DFT results

Task: estimate the DFT (PBEsol) result for SnGe3S4 in C2/m, monoclinic (-3% biaxial strain in the (001) plane).
Answer: average volume per atom 19.5 Å3/atom

Task: estimate the MACE-MPA-0 (machine-learned potential) result for WCrO6 in P4/mmm, tetragonal.
Answer: average volume per atom 13.6 Å3/atom

Task: estimate the DFT (PBEsol) result for Al4NAs3 in Amm2, orthorhombic.
Answer: average volume per atom 19.1 Å3/atom

Task: estimate the PET-OMAD-S+D3(BJ) (machine-learned potential) result for InGaAl2Sb4 in P-4m2, tetragonal (+1% uniaxial strain along [110]).
Answer: average volume per atom 29.3 Å3/atom

Q: What does DFT (PBEsol) give for LiFe6Ga4 in R-3m (-1.5% biaxial strain in the (0001) plane)?
A: The average volume per atom is 12.4 Å3/atom.

Q: What does DFT (PBE) give for Nb2CoCu in Pm?
A: The average volume per atom is 14.6 Å3/atom.

Q: What does DFT (PBE) give for aluminum vanadate (AlVO4) in P-42_1m, tetragonal?
A: The average volume per atom is 9.9 Å3/atom.

Task: estimate the MACE-MPA-0+D3(BJ) (machine-learned potential) result for Sn5O6 in P2_1/c, monoclinic (+1% uniaxial strain along [001]).
Answer: average volume per atom 17.8 Å3/atom